- AgScF5 [Immm]: DFT (r2SCAN) mean Bader basin volume (Ag) 16.1 Å³, mean Bader basin volume (Sc) 8.0 Å³, mean Bader basin volume (F) 16.2 Å³
- Ge13Sb13Te32 [P1]: r2SCAN+rVV10 states at the Fermi level 0.16 per eV per atom
- Tl2Zn(SeO4)2·6H2O [P21/c]: DFT (r2SCAN) electrons per atom (filled shells, H 1s) 0.4, band centre from the valence band top (filled shells, H 1s) -6.96 eV, electrons per atom (filled shells, Se 4p) 1.4, band centre from the valence band top (filled shells, Se 4p) -5.30 eV, electrons per atom (filled shells, O 2p) 5.0, band centre from the valence band top (filled shells, O 2p) -2.99 eV
- Ag2PdCr2S6 [C2/m]: DFT (r2SCAN) mean Bader basin volume (Ag) 26.1 Å³, mean Bader basin volume (Pd) 13.6 Å³, mean Bader basin volume (Cr) 9.5 Å³, mean Bader basin volume (S) 23.4 Å³
- C18S2F10 [P-1]: r2SCAN+rVV10 mean Bader charge (C) 0.33 e, mean Bader charge (S) 0.36 e, mean Bader charge (F) -0.67 e
- Sc2TiVO6 [R3]: r2SCAN+U shifted to the HSE06 gap refractive index at long wavelengths 2.41, electronic permittivity 5.82, refractive index at 589 nm 3.60, birefringence at long wavelengths 0.042, birefringence at 589 nm 0.384, onset of direct absorption at 1 per μm 1.99 eV
- HoMoO4Cl [C2/m]: DFT (r2SCAN) nearest neighbours (Mo–O) 1.74 Å, nearest neighbours (Ho–O) 2.27 Å, nearest neighbours (Ho–Cl) 2.69 Å
- Ba2ScO4 [I4/mmm]: DFT (r2SCAN) permittivity at 633 nm (ε1) 0.90, permittivity at 633 nm (ε2) 0.52
- orthorhombic MgGeN2 [Pna2_1]: DFT (r2SCAN) electron density of states mass 0.26 m_e, effective density of conduction states at 300 K 3.4e+18 per cm³, distance to the next conduction band 2.28 eV, hole mass 1.1 m_e, hole density of states mass 1.6 m_e, effective density of valence states at 300 K 5.3e+19 per cm³
- Fe2N [P-1]: DFT (r2SCAN) magnetisation 1.19 T, spin polarisation at Fermi level -33 % [measured: Fe2N (ζ, Pbcn): saturation moment per atom = 0.033 μB (0 K)]
- CrSbF4 [Pmn2_1]: r2SCAN+U hole mass (along c) 0.97 m_e, hole mass (along b) 1.4 m_e, hole mass (along a) 7.4 m_e
- Ta3V2W [Cmmm]: DFT (r2SCAN) electrons per atom (filled shells, Ta 5d) 4.1, band centre from the Fermi level (filled shells, Ta 5d) -2.02 eV, electrons per atom (filled shells, V 3d) 3.9, band centre from the Fermi level (filled shells, V 3d) -1.45 eV, electrons per atom (filled shells, W 5d) 5.1, band centre from the Fermi level (filled shells, W 5d) -2.11 eV